Computed values

## KNaTe (space group No. 62), hole carriers
HSE06 with spin–orbit coupling results
thermopower S with 1e+18 carriers/cm³ at 900 K: 711 μV/K
thermopower S with 1e+19 carriers/cm³ at 900 K: 513 μV/K
thermopower S with 1e+20 carriers/cm³ at 900 K: 317 μV/K
thermopower S with 1e+21 carriers/cm³ at 900 K: 135 μV/K

## K2Cd(N3)4 (space group No. 12)
DFT (r2SCAN) results
strongest infrared line wavenumber: 2179 cm^-1
integrated molar absorption coefficient of the strongest IR band: 5481 km/mol
sum of infrared (IR) band intensities: 7623 km/mol
wavenumber of the highest-lying longitudinal polar phonon: 2258 cm^-1

## SrYAgTeSe2 (space group Cmcm)
r2SCAN+rVV10 and r2SCAN results
mean LO phonon frequency ωLO: 21 meV

## AlCrS3 (space group No. 62)
DFT (r2SCAN) results
remark: without LO-TO splitting
ω_max(Γ): 509 cm^-1

## VSbSe3 (space group No. 62)
r2SCAN+rVV10 results
upper limit of the phonon spectrum: 318 cm^-1
highest LO phonon frequency at Γ: 318 cm^-1
mean vibrational frequency: 153 cm^-1
first-moment Debye temperature: 294 K
maximum phonon gap: 51 cm^-1
zero-point energy correction: 28.5 meV/atom

## spinel CdCr2O4 (space group Fd-3m)
r2SCAN+U results
vibrational free energy at 50 K: 72 meV/atom
vibrational free energy at 100 K: 70 meV/atom
vibrational free energy at 200 K: 63 meV/atom
vibrational free energy at 298 K: 49 meV/atom
vibrational free energy at 600 K: -28 meV/atom
vibrational free energy at 1000 K: -186 meV/atom

## Pb4TiO6 (space group Cc)
DFT (r2SCAN) results
remark: signs depend on the cell's orientation
piezoelectric strain coefficient d11: 4.0 pC/N
piezoelectric strain coefficient d12: -7.4 pC/N
piezoelectric strain coefficient d13: 0.0 pC/N
piezoelectric strain coefficient d15: -7.2 pC/N
piezoelectric strain coefficient d24: 12.6 pC/N
piezoelectric strain coefficient d26: 18.6 pC/N

## Ca2TiSnSi2O10 (space group No. 2)
DFT (r2SCAN) results
formation energy per atom: -3.04 eV per atom